According to r²SCAN+rVV10, the neutral point defect V(S) (site 1 of 3) in NbS3Se5W3 in P3m1 (36-atom cell) has a DOS within ~0.4 eV of EF of 0.283 states/eV per atom.
According to vdW-DF3-opt1, the point defect Cr(Mo) (8-fold site) in Mo3Ta4W2 in P-3m1 (1 in 12) has a DOS within ~0.4 eV of EF of 0.607 states/eV per atom.
At the r²SCAN+rVV10 level, the point defect Sb(Bi) (site 2 of 2) in Bi2FeMgO6 in R3 (1 in 8) shows a DOS within ~0.4 eV of EF of 0.095 states/eV per atom, a spin polarization near the Fermi level of 94.59 %, a net μ_spin per cell of 18 Bohr magnetons and a largest on-site spin moment of 3.962 Bohr magnetons.
At the SCAN+rVV10 level, the neutral point defect V(Hf) in Hf3N4Sc in Pm-3m (32-atom cell) shows a DOS within ~0.4 eV of EF of 0.221 states/eV per atom.
At the DFT-r2SCAN level, La2Pt2Sn in P2/m shows a DOS within ~0.4 eV of EF of 0.563 states/eV per atom.
According to DFT-r2SCAN, AgPd2Sn2 in P-3m1 has a DOS within ~0.4 eV of EF of 0.292 states/eV per atom.
According to mBEEF, In3Pd2 in P-3m1 (remark: doubtful) has a DOS within ~0.4 eV of EF of 0.298 states/eV per atom.
In the lab, Fe3Pt (Pm-3m) shows an ordered moment of 2.7 μB (ordered fcc, for Fe). According to AM05, L12 Fe3Pt in Pm-3m has a DOS within ~0.4 eV of EF of 1.159 states/eV per atom, a spin polarization near the Fermi level of -50.97 % and a largest on-site spin moment of 2.697 Bohr magnetons.